DFT results

[r²SCAN] Na₅Y₄Si₄O₁₆F in I-4, at 300 K: 50% thermal conductivity accumulation frequency = 62 1/cm, 90% thermal conductivity accumulation frequency = 265 1/cm
[r²SCAN] ZnCoON in P4/nmm, at 300 K: 50% thermal conductivity accumulation frequency = 63 1/cm, 90% thermal conductivity accumulation frequency = 203 1/cm
[r²SCAN] gold(III) phosphate in C2/c, at 300 K: 50% thermal conductivity accumulation frequency = 48 1/cm, 90% thermal conductivity accumulation frequency = 139 1/cm
[r²SCAN] Na₅OsO₆ in C2/m, at 300 K: 50% thermal conductivity accumulation frequency = 78 1/cm, 90% thermal conductivity accumulation frequency = 435 1/cm
[r²SCAN] Gd₂GeO₅ in C2/c, at 600 K: 50% thermal conductivity accumulation frequency = 42 1/cm, 90% thermal conductivity accumulation frequency = 197 1/cm
[r²SCAN] lithium gadolinium tetraphosphate in C2/c, at 600 K: 50% thermal conductivity accumulation frequency = 56 1/cm, 90% thermal conductivity accumulation frequency = 523 1/cm
[r²SCAN] Ca₅Ge₂P₆ in Pbam, at 600 K: 50% thermal conductivity accumulation frequency = 67 1/cm, 90% thermal conductivity accumulation frequency = 160 1/cm
[r2SCAN+rVV10] PdGeSeS₂ in C2/m, at 300 K: 50% thermal conductivity accumulation frequency = 64 1/cm, 90% thermal conductivity accumulation frequency = 130 1/cm
[r²SCAN] NiCr₂Se₄ in C2/m, at 300 K: 50% thermal conductivity accumulation frequency = 67 1/cm, 90% thermal conductivity accumulation frequency = 133 1/cm
[r2SCAN+rVV10] tungsten difluoride dioxide in Cmcm, at 300 K: 50% thermal conductivity accumulation frequency = 97 1/cm, 90% thermal conductivity accumulation frequency = 366 1/cm
[r²SCAN] monoclinic aluminum niobate in C2/m, at 300 K: 50% thermal conductivity accumulation frequency = 78 1/cm, 90% thermal conductivity accumulation frequency = 230 1/cm
[r²SCAN] β-lutetium pyrosilicate, at 600 K: 50% thermal conductivity accumulation frequency = 59 1/cm, 90% thermal conductivity accumulation frequency = 330 1/cm
[r2SCAN+rVV10] K2MgZn2Se4 in C2/m, at 300 K: 50% thermal conductivity accumulation frequency = 45 1/cm, 90% thermal conductivity accumulation frequency = 147 1/cm
[r2SCAN+rVV10] AgHg2AlTe4 in I-42m, at 300 K: 50% thermal conductivity accumulation frequency = 17 1/cm, 90% thermal conductivity accumulation frequency = 70 1/cm
[r2SCAN+rVV10] Na₂Ca₃Br₈ in C2/m, at 300 K: 50% thermal conductivity accumulation frequency = 25 1/cm, 90% thermal conductivity accumulation frequency = 103 1/cm
[r²SCAN] CaSnN₂ in R-3m, at 600 K: 50% thermal conductivity accumulation frequency = 112 1/cm, 90% thermal conductivity accumulation frequency = 270 1/cm
[r2SCAN+rVV10] NbO2I in Pnma, at 600 K: 50% thermal conductivity accumulation frequency = 69 1/cm, 90% thermal conductivity accumulation frequency = 683 1/cm
[r²SCAN] AgCuSc₂O₄ in P-6m2, at 300 K: 50% thermal conductivity accumulation frequency = 94 1/cm, 90% thermal conductivity accumulation frequency = 262 1/cm
[r²SCAN] ZnMnS₂ in P3m1, at 300 K: 50% thermal conductivity accumulation frequency = 52 1/cm, 90% thermal conductivity accumulation frequency = 99 1/cm
[r2SCAN+U] CrNbO4 in I41md, at 600 K: 50% thermal conductivity accumulation frequency = 92 1/cm, 90% thermal conductivity accumulation frequency = 282 1/cm
[r²SCAN] trirutile-type magnesium bismuthate, at 600 K: 50% thermal conductivity accumulation frequency = 59 1/cm, 90% thermal conductivity accumulation frequency = 166 1/cm
[r2SCAN+U] Ba3MnHf2O9 in P-3m1, at 600 K: 50% thermal conductivity accumulation frequency = 61 1/cm, 90% thermal conductivity accumulation frequency = 273 1/cm
[r²SCAN] HfS2 in Fd-3m, at 300 K: 50% thermal conductivity accumulation frequency = 35 1/cm, 90% thermal conductivity accumulation frequency = 69 1/cm
[r2SCAN+rVV10] BaSiAs₂ in I-42d, at 600 K: 50% thermal conductivity accumulation frequency = 45 1/cm, 90% thermal conductivity accumulation frequency = 145 1/cm